DFT results

crystal; space group; theory; calculated excess of the least direct gap over the band gap by G0W0, before the exciton [eV]
normal spinel Mg2TiO4; Fd-3m; G0W0 from r2SCAN; 0.00